akimotoite (magnesium metasilicate) (space group #148), Ru replacing Mg (Ru_Mg), substitution level 1/14 by AM05 => calculated energy of the lowest unoccupied state relative to the highest occupied state 2.248 eV